We ran r²SCAN molecular dynamics on the B recoil in BN (boron nitride) (h-BN structure, bonded to 3 N, 192-atom cell, 0 K, r2SCAN+rVV10 lattice parameters, PKA direction [-0.54 -0.46 1 0.4] in four-index notation, 43° off-bond, 0.8 Å impact parameter on the B atom 5.0 Å ahead, individual trajectory, recoil energy 32.6 eV) and found that its kinetic energy of the primary knock-on atom at 258.31 fs is 0.10 eV and its kinetic energy of the primary knock-on atom at 384.69 fs is 0.11 eV.